r2SCAN+rVV10 gives substitutional Cl on the N site (Cl_N) in freestanding monolayer h-BN (remark: depends on the cell's size; a lower bound, as the guest's own compounds aren't counted; not checked against measurements) a formation energy at q = 0 under boron-rich conditions with Cl<sub>2</sub> gas as the chlorine source of 1.91 eV and a formation energy at q = 0 under nitrogen-rich conditions with Cl<sub>2</sub> gas as the chlorine source of 4.60 eV.

ωB97X-D3(BJ) gives gaseous BFI2⁻ (doublet, anion of: fluorodiiodoborane) a Hirshfeld partial charge on boron of -0.10 e, a Hirshfeld partial charge on fluorine of -0.22 e, a Hirshfeld net atomic charge on each iodine of -0.34 e, a Hirshfeld N<sub>α</sub> − N<sub>β</sub> for the B atom of 0.63, a Hirshfeld N<sub>α</sub> − N<sub>β</sub> for the F atom of 0.07 and a Hirshfeld spin population ρ<sub>spin</sub> of each I of 0.15.

harmonic transition-state theory on r2SCAN+rVV10//rev-vdW-DF2 gives the loss of one H atom from adsorbed (CH<sub>3</sub>)<sub>3</sub>CN to the W(110) surface, leaving CH<sub>3</sub>C(CH<sub>2</sub>)(CH<sub>3</sub>)N* and H* (remark: the same calculation in rev-vdW-DF2 missed its lab check on barriers) a log10 k<sub>fwd</sub> (s⁻¹) at 200 °C of 5.0, a log10 k<sub>fwd</sub> (s⁻¹) at 300 °C of 6.4, a log10 k<sub>fwd</sub> (s⁻¹) at 400 °C of 7.3 and a log10 of the reverse rate constant in s⁻¹ at 300 °C, per site at unit coverages of 1.7.

B2GP-PLYP-D3(BJ)//ωB97X-D3(BJ) gives cleavage of the Mo(C<sub>6</sub>H<sub>6</sub>)(CO)–CO bond in gas-phase Mo(C<sub>6</sub>H<sub>6</sub>)(CO)<sub>2</sub> (remark: not checked against measurements) a bond dissociation energy at 0 K of 2.18 eV.

r2SCAN meta-GGA predicts that an O atom (bonded to 2 In and 2 Zn; 3.32 Å from the defect) at an O vacancy (charge 0; the missing O was bonded to 2 In and 1 Zn; nearest metals Zn at 1.7 Å, In at 1.8 Å, In at 2.2 Å, Zn at 2.7 Å and Zn at 3.1 Å) in amorphous-phase InGaZnO<sub>4</sub> (remark: such values missed their lab check; a learned potential made the glass; the sign means little, as η is near 1) has a ¹⁷O quadrupole coupling C_Q (eQV_zz/h) of 2.84 MHz and an EFG asymmetry parameter η of 0.94.

LAK on r2SCAN geometries predicts that an O atom (bonded to 2 In and 1 Ga; 3.96 Å from the defect) at an O vacancy (charge 0; the missing O was bonded to 1 In and 2 Ga; nearest metals Ga at 1.3 Å, Ga at 1.6 Å, In at 2.2 Å, In at 3.4 Å and Ga at 3.4 Å) in amorphous In-Ga-Zn-O (In:Ga:Zn = 1:4:1) (remark: such values missed their lab check; a learned potential made the glass) has a ¹⁷O quadrupole coupling C_Q (eQV_zz/h) of 4.19 MHz.

PBE0-D3(BJ) predicts that the gas-phase reaction Mo(PF3)4 → Mo(PF3)3 + PF3 (remark: this method missed its lab check) has an enthalpy of bond dissociation at 298 K of 152.5 kJ mol⁻¹ and a reaction entropy at 298 K and 1 bar of 168 J/(mol K).

DD-r2SCAN predicts that an O monovacancy in beta-Ga<sub>2</sub>O<sub>3</sub> (C2/m) (oxygen site having 3 gallium neighbours, mean distance 1.91 Å, excess of spin-up over spin-down worth 0 μB at charge +2 and 1 μB at charge +1, charge +2 relaxed to a metastable form) (remark: one charge is never the lowest (negative U); the host also self-traps holes; such values missed their lab check) has a vertical emission energy for radiative hole capture at charge state +1 of 1.90 eV.

r2SCAN meta-GGA predicts that a stack of Al2O3 on GaN(0001) (IF2, GaN(000-1) N-face/Al<sub>2</sub>O<sub>3</sub>) (remark: one small model of the interface; the same calculation in HSE06 missed its lab check) has a ΔE<sub>v</sub> (GaN VBM − a-Al<sub>2</sub>O<sub>3</sub> VBM) of 1.17 eV and a height of the amorphous Al<sub>2</sub>O<sub>3</sub> conduction band edge above that of GaN of 0.84 eV.

r2SCAN+rVV10 predicts that one Ta atom on suspended single-layer 1H-WSe<sub>2</sub> with a pair of neighbouring V_Se in the upper face (TS for passing through the sheet) has an E<sub>def</sub>(sheet) of 1.02 eV.

rev-vdW-DF2 on r2SCAN+rVV10 geometries gives 1T-ZrS<sub>2</sub> monolayer, free-standing, with one top-side S point vacancy and one Pt atom (remark: not checked against measurements) a penetration barrier from above, relative to the landing site of 2.43 eV and a through-sheet diffusion barrier from below, starting at the landing site of 1.11 eV.

ωB97M-V/SMD//B3LYP-D4 predicts that neutral Ge–O bond hydrolysis in Ge(OGeH<sub>3</sub>)(OH)<sub>2</sub>–OGeH<sub>3</sub> (GeO<sub>2</sub> cluster model) in water (in neat water with 3 additional explicit waters, associative route) (remark: this method missed its lab check) has an electronic energy change on forming the reactant complex from the isolated reactants of -46.4 kJ mol⁻¹, an electronic energy of TS1 (Ge–O bond formation) relative to the isolated reactants of -25.7 kJ mol⁻¹, an electronic energy of the first intermediate (adduct) relative to the separated reactants of -28.5 kJ mol⁻¹, an electronic energy of the transition state involving 2 hydrogen transfers (TS2) referenced to the infinitely separated reactants of 5.4 kJ mol⁻¹, an electronic energy of the adduct intermediate IM2 with respect to the separated reactants of -0.3 kJ mol⁻¹ and an electronic energy of TS3 (H transfer) relative to the separated reactants of 7.4 kJ mol⁻¹.

DFT (PBEsol) predicts that Pca2₁ Hf<sub>0.25</sub>Zr<sub>0.75</sub>O<sub>2</sub> with an uncompensated oxygen-vacancy concentration of 1.56% of the O sublattice (zero external stress, random alloy modelled by one Zr<sub>24</sub>Hf<sub>8</sub>O<sub>63</sub> SQS) (remark: not checked against measurements) has an average clamped static dielectric constant of 25.3, a mean high-frequency relative permittivity of 5.68, a static dielectric constant along the long a axis at fixed strain of 22.2, an ε<sub>22</sub>^S (static) of 27.6 and a κ along the polar axis c (static, fixed strain) of 26.0.

B2GP-PLYP-D3(BJ)//ωB97X-D3(BJ) gives the gas-phase dissociative ionization e⁻ + ZrF4(OMe2) → ZrF4 + Me2O⁺ + 2 e⁻ (remark: not checked against measurements) a thermochemical onset at 0 K of 10.75 eV.

r2SCAN meta-GGA predicts that an O atom (bonded to 3 In; 3.68 Å from the defect) at an O vacancy (charge 0; the missing O was bonded to 3 In; nearest metals In at 1.7 Å, In at 2.1 Å, In at 2.3 Å, In at 3.3 Å and In at 4.0 Å) in amorphous In2O3 (remark: such values missed their lab check; a learned potential made the glass; the structure isn't a minimum in HSE06; it may ionize in a larger cell) has a ¹⁷O quadrupole coupling C_Q (eQV_zz/h) of 4.95 MHz and an EFG asymmetry parameter η of 0.05.

r2SCAN+rVV10 gives a freestanding (010)-oriented antipolar Pbca HfO<sub>2</sub> thin film with a thickness of 8 cation layers (indices based on a 10.0 × 5.2 × 5.0 Å unit cell, bare surfaces) (remark: not checked against measurements) a mean metal–ligand bond distance ⟨d⟩ in metal layer 1 numbered from the surface and averaged over the two faces of 2.046 angstrom, a mean metal–ligand bond distance ⟨d⟩ in metal layer 2 numbered from the surface and averaged over the two faces of 2.124 angstrom, a mean metal–ligand bond distance ⟨d⟩ in metal layer 3 numbered from the surface and averaged over the two faces of 2.132 angstrom and a mean metal–ligand bond distance ⟨d⟩ in metal layer 4 numbered from the surface and averaged over the two faces of 2.132 angstrom.

r2SCAN+rVV10 with HSE06 band edges predicts that a Ge substitutional on Hf in 1T-HfS<sub>2</sub> (P-3m1) has a lowest stable defect charge state of -2 e.

r2SCAN (VASP) gives C on Si's site at the intrinsic stacking fault on (111) in SiC (F-43m) (charge 0) a Bader charge on C at the site closest to the fault plane of 0.1 e, a nearest-neighbor C–C distance at the site closest to the fault plane of 1.677 angstrom, an off-site shift Δr(C) at the site closest to the fault of 0.00 angstrom, a QTAIM charge of C at a site remote from the fault of 0.1 e, a shortest C–C neighbour distance d<sub>min</sub> at a site remote from the fault of 1.678 angstrom and a C off-site displacement (far from the fault plane) of 0.00 angstrom.

optB88-vdW//r2SCAN+rVV10 predicts that methanethiol adsorbed on methylated amorphous SiO<sub>2</sub> with 2.8 × 10¹⁴ Si-CH<sub>3</sub>/cm² and 1.4 × 10¹⁴ OH/cm² (SiOCH model) (1.45 nm² of surface per supercell) (remark: not checked against measurements; one patch of a glass that a learned potential made; the slab may have a lower form) has a molecular adsorption energy (negative if bound) of -0.66 eV.

PBE0-D3(BJ)//ωB97X-D3(BJ) predicts that the gas-phase ion-pair formation e⁻ + Mo(iPrCp)2H → Mo(iPrCp)2⁺ + H⁻ + e⁻ (remark: not checked against measurements) has a thermochemical onset at 0 K of 7.53 eV.

DFT (PBEsol) predicts that Ir adatom on Rh(2 ML)/Ir(111), pseudomorphic (remark: not checked against measurements; functionals disagree on its spin; the added element's arrangement is assumed) has an activation energy for adatom hopping along the easiest direction of 0.375 eV.

r2SCAN with half a core hole gives an O atom (neighbours Ga at 1.96 Å (which has 5 O), In at 2.03 Å (5 O), In at 2.18 Å (5 O), In at 2.35 Å (6 O)) in amorphous In-Ga-Zn-O (In:Ga:Zn = 2:1:1) (defect-free, melt-quenched sample 1, broadened by 1 eV, energy scale aligned to the experimental peak of ZnO) (remark: not checked against measurements; a learned potential made the glass) an oxygen K-edge photoabsorption cross section at peak 1 of 4 of 0.74 Mb, a X-ray absorption cross-section σ at the 2nd of 4 O K-edge peaks of 1.01 Mb, an oxygen K-edge X-ray absorption cross section at peak 3 of 4 of 0.93 Mb and an O K-edge NEXAFS peak height (absolute cross section, 4th of 4 peaks) of 0.58 Mb.

RPBE//rev-vdW-DF2 predicts that SiH<sub>4</sub>(ads) → SiH<sub>3</sub>(ads) + H(ads) on TiSi<sub>2</sub>(111) (C54 phase, Si termination, Cl precoverage 7.3 nm⁻²) (slab area 1.36 × 10⁻¹⁴ cm² per cell) (remark: not checked against measurements; the surface itself rearranges; the layer rearranges into a lower form than its reference; an adsorbed state may be short-lived; the layer has a lower arrangement that the search missed; may include a further rebuilding of the surface) has a ΔE of reaction with adsorbates at infinite separation of -0.49 eV.

G0W0@r2SCAN + r2SCAN relaxation energies predicts that interstitial Au in hexagonal La2O3 (P-3m1) (remark: a lower state may be missing; spin-orbit coupling matters here, and is left out; less sure for a partly filled d or f shell; r2SCAN misplaces the host's 4f levels; the host's gap may be too narrow; not converged with the cell's size; not checked against measurements) has a (1+/3+) defect level above the top of the valence band of 1.23 eV and a (1-/1+) defect level above the top of the valence band of 2.98 eV.

r2SCAN+rVV10//rev-vdW-DF2 gives the reaction Al(CH3)3* + TaI5* → Al(CH3)3I* + TaI4* on Al-terminated Al3Ta(110) (remark: the same calculation in rev-vdW-DF2 missed its lab check; only an estimate, as no saddle converged; further bonds break past the saddle) an energy barrier measured from the isolated adsorbed reactants of 0.67 eV.

ωB97X-D3(BJ) gives gaseous RhH(CO)3 (name: tricarbonylhydridorhodium) a largest C–Rh–H bond angle of 180 °.

scalar-relativistic r2SCAN gives a neutral Ga atom interacting with a neutral W atom in vacuum (lowest state identified, spin-unrestricted SCF) a spin-squared expectation value ⟨S²⟩ at 1.4 Å of 3.78, a spin-squared expectation value ⟨S²⟩ at 1.5 Å of 3.78, a spin-squared expectation value ⟨S²⟩ at 1.6 Å of 3.79, a spin-squared expectation value ⟨S²⟩ at 1.8 Å of 8.81, a spin-squared expectation value ⟨S²⟩ at 2 Å of 8.87 and a spin-squared expectation value ⟨S²⟩ at 2.2 Å of 9.00.

ωB97X-D3(BJ) gives gaseous IrMeF3 (name: trifluoro(methyl)iridium) (remark: a ground state's spin is unsure) an interatomic distance d(Ir-C) of 2.032 angstrom, a shortest Ir–F bond length (central atom to ligand) of 1.844 angstrom, a center-to-ligand d<sub>max</sub>(Ir–F) of 1.910 angstrom, a min ∠C-Ir-F of 89 °, a largest C–Ir–F bond angle of 153 ° and a smallest F–Ir–F valence angle of 92 °.

DD-PBE0 on HSE06 geometries gives a B-vacancy complex in diamond (C) (net charge -1, S = 1 spin state, roughly trigonal (C_3v)) a sum of B atomic spin populations of -0.07 electrons and a sum of C atomic spin populations of 2.06 electrons.

r2SCAN meta-GGA predicts that cobalt at the coincidence-lattice interface of iridium (111) with the oxygen-terminated (0001) face of α-quartz SiO<sub>2</sub> (optimal segregation site, A = 0.83 nm² per solute, coincidence lattice of 13:4 surface meshes, azimuthal rotation 13.9°, SiO<sub>2</sub> strained by -0.4% and -0.4%) (remark: an idealized interface, with no sites tried inside the SiO2; the partner has distorted) has a shortest Co-O distance from the solute of 1.77 angstrom, a Bader charge on the Co solute atom of 1.14 e, a magnetic moment of the Co solute (Hirshfeld) of 2.16 μ_B and a Voronoi volume V<sub>V</sub> of solute Co of 12.4 Å3.

ωB97M-V/SMD//B3LYP-D4 gives the aqueous cleavage of the Si-O bond of Si(CH3)3-OSi(OH)3 (a cluster model of a silylated oxide or low-k film) by HF2⁻ with NH4⁺ (3 additional explicit water molecules, 1 M preassociated etchant, direct pathway without adduct formation) (remark: this method missed its lab check; the change with temperature is unreliable) a Gibbs free energy of activation ΔG‡ at 80 °C for the greatest climb from the reactants or any previously reached minimum of 86.4 kJ mol⁻¹ and a log10 of the pseudo-first-order Eyring rate constant per bond in s⁻¹ at 80 °C and 1 mol/L preassociated etchant of 0.1.

rev-vdW-DF2 gives the reaction CH2CH* → C2H2* + H* on N-terminated ε-TaN(10-11) (remark: the barrier may be too low, as DFT didn't follow the whole path) a stretched C-H bond length in the TS geometry (bond breaking) of 1.74 angstrom, a magnitude of the imaginary vibrational wavenumber at the saddle point, slab kept rigid of 567 cm^-1, a net Bader charge of the adsorbate at the transition state of -1.29 e and a ZPE correction to the forward barrier of -0.09 eV.